low quartz (SiO$_{2}$), pair made of a C-on-Si substitution and a Ge-on-Si substitution (C$_{\mathrm{Si}}$–Ge$_{\mathrm{Si}}$), charge -1, spin 1/2, about C1 symmetry, nucleus: O with 1 Si at 1.60 Å and 1 Ge at 1.90 Å, 1.9 Å from the atom with the most spin by HSE06 hybrid DFT (remark: this charge is never the stable one; the sign means little, as η is near 1) => ¹⁷O quadrupole coupling constant -4.07 MHz, EFG asymmetry (V$_{xx}$ − V$_{yy}$)/V$_{zz}$ 0.93
m-HfO$_{2}$, Co-on-Hf substitution (Co$_{\mathrm{Hf}}$), charge +1, spin 1, about C1 symmetry, nucleus: O with 1 Co at 1.83 Å and 2 Hf at 2.11 to 2.16 Å, 1.83 Å from the atom with the most spin by r2SCAN on HSE06 geometries (remark: a lower, rearranged state exists; the ground state is unsure) => ¹⁷O quadrupole coupling constant -5.89 MHz, site spin magnetisation (Voronoi-cell integration) 0.099 electrons